DFT results

Si (Fd-3m), Cu on Si's site at the 30° Shockley partial, Burgers vector 1/6⟨112⟩, line along ⟨110⟩, glide plane (111), core structure: glide set, with its core atoms paired along the line, one defect per 15.4 Å of line | DFT (r2SCAN) | nearest-neighbor distance of Cu in bulk, q = -1 2.28 angstrom | q_Löwdin(Cu), bulk, defect charge -1 0.78 e